Computed values

formula & symmetry & theory & result \\
\hline
CrAcO3 & Pm-3m & r²SCAN+U & mean Bader charge (Cr) 1.86 e; mean Bader charge (Ac) 2.27 e; mean Bader charge (O) -1.38 e \\
Mg3MnPd6 & P21/m & DFT (r2SCAN) & mean Bader charge (Mg) 1.59 e; mean Bader charge (Mn) 0.84 e; mean Bader charge (Pd) -0.94 e \\
Ca2La2In2N & I41/amd & DFT (r2SCAN) & mean Bader charge (Ca) 1.28 e; mean Bader charge (La) 1.28 e; mean Bader charge (In) -1.60 e; mean Bader charge (N) -1.91 e \\
InCdLa2 & Fm-3m & DFT (r2SCAN) & mean Bader charge (La) 1.19 e; mean Bader charge (Cd) -0.94 e; mean Bader charge (In) -1.44 e \\
Rh4BaGe6 & I-42m & DFT (r2SCAN) & mean Bader charge (Ba) 1.21 e; mean Bader charge (Rh) -0.58 e; mean Bader charge (Ge) 0.19 e \\
Ga2Co3Ca & P6/mmm & DFT (r2SCAN) & mean Bader charge (Ca) 1.35 e; mean Bader charge (Co) -0.30 e; mean Bader charge (Ga) -0.23 e \\
PaPuV2O8 & P1 & r²SCAN+U & mean Bader charge (Pa) 3.01 e; mean Bader charge (Pu) 2.54 e; mean Bader charge (V) 2.09 e; mean Bader charge (O) -1.22 e \\
NpUSr2N6 & C2/m & DFT (r2SCAN) & mean Bader charge (Sr) 1.57 e; mean Bader charge (U) 2.50 e; mean Bader charge (Np) 2.41 e; mean Bader charge (N) -1.34 e \\
AuPt4Pd4 & I4/mmm & DFT (r2SCAN) & mean Bader charge (Pd) 0.11 e; mean Bader charge (Pt) -0.10 e; mean Bader charge (Au) -0.03 e \\
NpCuRbS3 & Cmcm & DFT (r2SCAN) & mean Bader charge (Rb) 0.84 e; mean Bader charge (Cu) 0.46 e; mean Bader charge (Np) 2.00 e; mean Bader charge (S) -1.10 e \\
Au2AgBa4 & Pnma & DFT (r2SCAN) & mean Bader charge (Ba) 1.12 e; mean Bader charge (Ag) -1.39 e; mean Bader charge (Au) -1.54 e \\
La4RuSn2 & C2/m & DFT (r2SCAN) & mean Bader charge (La) 1.20 e; mean Bader charge (Ru) -1.82 e; mean Bader charge (Sn) -1.49 e \\
InMnAg2Se4 & I-4 & r²SCAN+rVV10 & mean Bader charge (Ag) 0.35 e; mean Bader charge (Mn) 1.12 e; mean Bader charge (In) 1.13 e; mean Bader charge (Se) -0.74 e \\
MnCuTl2S4 & Fddd & DFT (r2SCAN) & mean Bader charge (Tl) 0.67 e; mean Bader charge (Cu) 0.58 e; mean Bader charge (Mn) 1.14 e; mean Bader charge (S) -0.76 e \\
TlC6OF5 & P-1 & r²SCAN+rVV10 & mean Bader charge (Tl) 0.84 e; mean Bader charge (C) 0.63 e; mean Bader charge (O) -1.23 e; mean Bader charge (F) -0.68 e \\
CuPtPdRh & P4mm & DFT (r2SCAN) & mean Bader charge (Rh) 0.17 e; mean Bader charge (Pd) -0.16 e; mean Bader charge (Pt) -0.31 e; mean Bader charge (Cu) 0.31 e \\